Computed values

r2SCAN with HSE06 band edges predicts that a substitutional F impurity at the S site in praseodymium holmium sulfide PrHo3S6 (space group P2_1/m) (2e site at (0.48, 0.25, 0.11), most favorable growth conditions for the defect) (remark: further charges may be stable) has a formation energy at the VBM for charge state +1 of -1.25 eV and a formation energy at the VBM for charge state 0 of 0.50 eV.
r2SCAN gives a (001)-oriented surface of lanthanum ruthenium iridium phosphide La2RuIr3P4 (space group P-4m2) (terminated by half a plane of La, with Ir beneath and, on the other side, terminated by half a plane of La, with P beneath) a surface energy averaged over both terminations of 1.56 J m-2 and a mean tensile surface stress averaged over in-plane directions of 1.7 N/m.
DD-RSH-CAM gives Cl on O's site in Sn2(SO4)3 (space group P-1) (site 2i at 0.32 0.39 0.86) a (+1/−1) charge transition level above the VBM of 3.59 eV and a (+1/−1) charge transition level below the CBM of 2.82 eV.
r2SCAN gives the (111) surface of In8IrO8 (space group Fm-3m) (ending in 3 O over 4 In) an O surface-atom displacement along the outward normal, referenced to the slab center of -0.07 Å.
r2SCAN+rVV10 predicts that a randomly substituted solid solution of PbTeSe (62.9% Se) (space group Fm-3m) has a ΔEf of -0.59 eV/atom.
HSE06 gives interstitial Ca in strontium calcium phosphide SrCa2P2 (space group P-3m1) (remark: further charges may be stable) a (+2/+1) charge transition level above the VBM of 2.07 eV, a (+2/+1) charge transition level below the CBM of 0.25 eV, a (+1/0) charge transition level above the VBM of 2.26 eV and a (+1/0) charge transition level below the CBM of 0.06 eV.
r2SCAN gives a (101)-oriented surface of ordered BeSn0.5Si0.5As2 (space group I-4) (Be-terminated, with As and Sn beneath) a workfunction of 5.11 eV.
HSE06 gives a (110)-oriented surface of barium zinc arsenide Ba2ZnAs2 (space group Ibam) (Ba-terminated, with As beneath, from the bulk band edges) an E_vac − E_CBM of 1.36 eV.